First-principles data

We ran DFT (r2SCAN) on tetragonal InRh2Si2 (space group I4/mmm, tetragonal) and found that its interband ε2 (0.5 eV) is 37, its interband ε2 (0.75 eV) is 29, its interband ε2 (1 eV) is 21, its interband ε2 (1.25 eV) is 12, its interband ε2 (1.5 eV) is 11 and its interband ε2 (2 eV) is 11.

We ran DFT (r2SCAN) on orthorhombic Ru6TaSc5 (space group Cmmm, orthorhombic) and found that its interband ε2 (0.5 eV) is 32, its interband ε2 (0.75 eV) is 14, its interband ε2 (1 eV) is 5.6, its interband ε2 (1.25 eV) is 4.1, its interband ε2 (1.5 eV) is 9.5 and its interband ε2 (2 eV) is 15.

We ran r2SCAN+rVV10 on monoclinic Bi2SnLa4Se (space group P2/m, monoclinic) and found that its interband ε2 (0.5 eV) is 24, its interband ε2 (0.75 eV) is 17, its interband ε2 (1 eV) is 13, its interband ε2 (1.25 eV) is 12, its interband ε2 (1.5 eV) is 11 and its interband ε2 (2 eV) is 8.7.

When orthorhombic PtNiSi (space group Pnma, orthorhombic) is calculated with DFT (r2SCAN), the interband ε2 (0.5 eV) is 93, the interband ε2 (0.75 eV) is 37, the interband ε2 (1 eV) is 27, the interband ε2 (1.25 eV) is 23, the interband ε2 (1.5 eV) is 21 and the interband ε2 (2 eV) is 15.

When monoclinic RhNiLa3 (space group C2/m, monoclinic) is calculated with DFT (r2SCAN), the interband ε2 (3 eV) is 14 and the interband ε2 (5 eV) is 6.1.

When monoclinic In2Au6Ti (space group C2/m, monoclinic) is calculated with DFT (r2SCAN), the interband ε2 (3 eV) is 15 and the interband ε2 (5 eV) is 5.5.

When cubic RuNiMgSi (space group F-43m, cubic) is calculated with DFT (r2SCAN), the interband ε2 (3 eV) is 12 and the interband ε2 (5 eV) is 6.8.

When tetragonal Ru2TiSc (space group P4/mmm, tetragonal) is calculated with DFT (r2SCAN), the interband ε2 (3 eV) is 26 and the interband ε2 (5 eV) is 13.

When ZrRhAl (space group P-62m) is calculated with DFT (r2SCAN), the interband ε2 (3 eV) is 17 and the interband ε2 (5 eV) is 9.1.

When orthorhombic ZnIr3Y3 (space group Cmcm, orthorhombic) is calculated with DFT (r2SCAN), the interband ε2 (0.5 eV) is 46, the interband ε2 (0.75 eV) is 35, the interband ε2 (1 eV) is 32, the interband ε2 (1.25 eV) is 31, the interband ε2 (1.5 eV) is 30 and the interband ε2 (2 eV) is 18.

When Heusler PbPd2Y is calculated with DFT (r2SCAN), the interband ε2 (0.5 eV) is 78, the interband ε2 (0.75 eV) is 21, the interband ε2 (1 eV) is 12, the interband ε2 (1.25 eV) is 28, the interband ε2 (1.5 eV) is 24 and the interband ε2 (2 eV) is 9.7.

When Zr10Ge6C (space group P-31m) is calculated with DFT (r2SCAN), the interband ε2 (0.5 eV) is 58, the interband ε2 (0.75 eV) is 28, the interband ε2 (1 eV) is 27, the interband ε2 (1.25 eV) is 18, the interband ε2 (1.5 eV) is 16 and the interband ε2 (2 eV) is 18.